## MgZnSi2Sb3P in P1, +1.6% uniaxial strain along [001]
DFT (PBEsol) results
lowest optical phonon at the zone centre (negative if imaginary): 53.06 cm⁻¹

## rhombohedral Br$_{2}$CsK in R$\bar{3}$m, No. 166, under 1 GPa pressure
r2SCAN meta-GGA results
lowest optical phonon at the zone centre (negative if imaginary): 68.30 cm⁻¹

## orthorhombic CsCuO$_{2}$ in Cmcm, No. 63
r2SCAN meta-GGA results
lowest optical phonon at the zone centre (negative if imaginary): 54.52 cm⁻¹
mean lattice thermal conductivity at 300 K: 4.945 W/(m K)
mean lattice thermal conductivity at 300 K with a single isotope of each element: 4.998 W/(m K)

## trigonal Al$_{2}$C$_{3}$Ta in P$\bar{3}$m1, No. 164, at the lattice parameters of Zr$_{2}$TaC$_{3}$
PET-OMat-S (machine-learned potential) results
lowest optical phonon at the zone centre (negative if imaginary): -81.24 cm⁻¹

## PtNiGeSi in Pmm2, at 7.5 GPa
HSE06 hybrid DFT results
lowest optical phonon at the zone centre (negative if imaginary): 139.7 cm⁻¹

## orthorhombic CaO$_{8}$TeZr$_{2}$ in Cmmm, No. 65, (001) in-plane biaxial strain of +1.5%
DFT (PBEsol) results
lowest optical phonon at the zone centre (negative if imaginary): 99.99 cm⁻¹

## TiWS2Te2 in P3m1
r2SCAN+rVV10 results
lowest optical phonon at the zone centre (negative if imaginary): 22.82 cm⁻¹

## tetragonal Ni$_{2}$Si$_{2}$Ta in I4/mmm, No. 139
r2SCAN meta-GGA results
lowest optical phonon at the zone centre (negative if imaginary): 135.3 cm⁻¹

## TiNbAu in P4/nmm, +1.6% uniaxial strain along [100]
r2SCAN meta-GGA results
lowest optical phonon at the zone centre (negative if imaginary): 82.06 cm⁻¹

## Ca2HfS4 in I4/mmm
optPBE-vdW results
lowest optical phonon at the zone centre (negative if imaginary): -107.5 cm⁻¹

## tetragonal MoPt$_{4}$ in I4/m, No. 87, (001) in-plane biaxial strain of +0.5%
DFT (PBEsol) results
lowest optical phonon at the zone centre (negative if imaginary): 116.8 cm⁻¹

## W4S3Se5 in P3m1, -2.4% biaxial strain in the (0001) plane
PET-OMAD-S+D3(BJ) (machine-learned potential) results
lowest optical phonon at the zone centre (negative if imaginary): 21.08 cm⁻¹

## rhombohedral Fr$_{4}$Sb$_{2}$Zn in R$\bar{3}$m, No. 166
PET-MAD-S 1.6 (machine-learned potential) results
lowest optical phonon at the zone centre (negative if imaginary): 25.97 cm⁻¹

## orthorhombic CuW$_{5}$ in Cmmm, No. 65
DFT (PBEsol) results
lowest optical phonon at the zone centre (negative if imaginary): 73.91 cm⁻¹

## tetragonal LaNSi$_{2}$Ti$_{2}$ in I4/mmm, No. 139
SevenNet-l3i5 (machine-learned potential) results
lowest optical phonon at the zone centre (negative if imaginary): -66.34 cm⁻¹

## tetragonal Au$_{2}$CdMg$_{3}$Pd$_{6}$ in I4mm, No. 107
DFT (PBEsol) results
lowest optical phonon at the zone centre (negative if imaginary): 17.70 cm⁻¹

## hexagonal Al$_{3}$Cu$_{2}$La in P6/mmm, No. 191
MACE-MPA-0 (machine-learned potential) results
lowest optical phonon at the zone centre (negative if imaginary): 105.0 cm⁻¹

## W8Hg in I4/mmm
r2SCAN meta-GGA results
lowest optical phonon at the zone centre (negative if imaginary): 65.03 cm⁻¹

## monoclinic Bi$_{2}$NiPd$_{8}$Pt in C2/m, No. 12, under 6 GPa pressure
r2SCAN meta-GGA results
lowest optical phonon at the zone centre (negative if imaginary): 73.63 cm⁻¹

## ScTiN in P-6m2
PET-OMat-S (machine-learned potential) results
lowest optical phonon at the zone centre (negative if imaginary): 69.58 cm⁻¹

## tetragonal O$_{4}$Rb$_{3}$Re in I$\bar{4}$2m, No. 121, at the lattice parameters of Cs$_{3}$ReO$_{4}$
r2SCAN meta-GGA results
lowest optical phonon at the zone centre (negative if imaginary): 42.26 cm⁻¹
mean electronic relative permittivity: 2.821
long-wavelength refractive index (mean over directions): 1.680

## tetragonal CdCu$_{4}$O$_{5}$ in I$\bar{4}$m2, No. 119
DFT (PBEsol) results
lowest optical phonon at the zone centre (negative if imaginary): 44.79 cm⁻¹

## orthorhombic NbTa in Cmme, No. 67
HSE06 hybrid DFT results
lowest optical phonon at the zone centre (negative if imaginary): 62.54 cm⁻¹

## tetragonal AsGaInP in P$\bar{4}$m2, No. 115, +1.5% strain along [001], no Poisson relaxation
HSE06 hybrid DFT results
lowest optical phonon at the zone centre (negative if imaginary): 55.09 cm⁻¹